Simulation summary

Crystal	Symmetry	Case	Theory	Remark	Result
Al4GaInSb6	Pm	neutral Ga vacancy defect (Vac_Ga), 48-atom supercell	r2SCAN	doubtful	total spin moment m$_{s}$ of the cell 0.251 μ_B; largest local magnetic moment (spin contribution) 0.051 μ_B
Li6CoO4	P42/nmc	Mn substituting for Li (site 2 of 2), 8.33% Mn	LDA+U	-	total spin moment m$_{s}$ of the cell 10 μ_B; largest local magnetic moment (spin contribution) 3.960 μ_B
MnNb$_{2}$S$_{6}$	-	neutral S vacancy (V$_{S}$) (site 1 of 3) in a sheet, supercell size: 27 atoms	HSE06	not the ground state	total spin moment m$_{s}$ of the cell 9.003 μ_B; largest local magnetic moment (spin contribution) 3.830 μ_B
HfTiS4	P21/m	neutral S vacancy (next to 3 Ti), 36-atom cell	r2SCAN+D3(BJ)	doubtful	total spin moment m$_{s}$ of the cell 1.983 μ_B